First-principles data

Formula, Space group, System, Method, Remark, Result
Re2Os, R3m, -, vdW-DF-cx, -, net moment 0.00 μB per atom
Tm2Mo2O7, No. 1, -, r2SCAN+U, -, shear modulus 82 GPa; Young's modulus 210 GPa
Te2Se4, No. 2, (001) face, r2SCAN+rVV10, -, surface energy 0.19 J/m²
Li2ZnTe2, No. 43, (012) face, r2SCAN+rVV10, perhaps lowered by a distortion, surface energy 0.44 J/m²